DFT results

K2MnP2O8 [P-3, #147] | r2SCAN+U | electron mass (in the ab plane) 26 m_e
CuS2Br [P21/c] | r2SCAN+rVV10 | electron mass (along b) 0.81 m_e | electron mass (at 6° from [10−1]) 2.7 m_e | electron mass (at 24° from [101]) 3.3 m_e
BiTlTeSe [R3m, #160] | r2SCAN+rVV10 | electron mass (in the ab plane) 0.13 m_e | electron mass (along c) 0.20 m_e
Pm2LiCsS4 [Cmcm, #63] | r2SCAN+rVV10 | electron mass (along a) 0.29 m_e | electron mass (along b) 0.85 m_e | electron mass (along c) 1.6 m_e
Cs3Sc3ZrS8 [R-3m] | r2SCAN+rVV10 | electron mass (in the ab plane) 0.60 m_e | electron mass (along c) 0.79 m_e
CdLi2Cs2F6 [C2/m, #12] | r2SCAN | electron mass (at 4° from the normal to the ab plane) 0.52 m_e | electron mass (along b) 0.62 m_e | electron mass (at 4° from a) 0.64 m_e
PrSrKBr6 [P-31c, #163] | r2SCAN+rVV10 | electron mass (in the ab plane) 3.0 m_e | electron mass (along c) 11 m_e
Hg3RbCs2F12 [C2, #5] | r2SCAN | electron mass (along b) 1.8 m_e | electron mass (at 8° from the normal to the bc plane) 15 m_e | electron mass (at 8° from c) 33 m_e
SnBeAsP [I212121, #24] | r2SCAN | electron mass (along b) 0.24 m_e | electron mass (along a) 0.25 m_e | electron mass (along c) 1.7 m_e
C2H14Mn2N2O10P2 [P1, #1] | r2SCAN+U+rVV10 | electron mass (at 29° from [110]) 0.59 m_e | electron mass (at 23° from [1−10]) 0.65 m_e | electron mass (at 5° from [011]) 1.1 m_e
NdP3O9·3H2O [P-6, #174] | r2SCAN | electron mass (in the ab plane) 0.53 m_e | electron mass (along c) 0.56 m_e
iron(III) tantalate (FeTaO4) [Cmmm, #65] | r2SCAN+U | electron mass (along c) 1.4 m_e | electron mass (along b) 9.1 m_e | electron mass (along a) 16 m_e
Ga4MnBeSe8 [P-4, #81] | r2SCAN | electron mass (in the ab plane) 0.37 m_e | electron mass (along c) 0.58 m_e
CrCaP2O7 [P21/c, #14] | r2SCAN+U | electron mass (at 3° from the normal to the ab plane) 2.5 m_e | electron mass (at 3° from a) 9.2 m_e
AuUP2O8 [C2/m, #12] | r2SCAN+U | electron mass (along a) 2.5 m_e | electron mass (along b) 6.3 m_e
gamma-tristrontium tungstate | r2SCAN | electron mass (at 36° from the normal to the ab plane) 0.96 m_e | electron mass (along b) 4.5 m_e | electron mass (at 36° from a) 6.7 m_e